DFT results

At the WC level, NaBrF2 in R-3m (-2.4% biaxial strain in the (0001) plane) shows a strain energy of 2.607 meV atom⁻¹ and a half-trace of the in-plane stress tensor (compression negative) of -0.973 GPa.
According to DFT-PBEsol, lead monosulfide (PbS) in Amm2 (biaxially strained by +1.5% in the (001) plane) has a strain energy of 1.161 meV atom⁻¹ and a half-trace of the in-plane stress tensor (compression negative) of 0.471 GPa.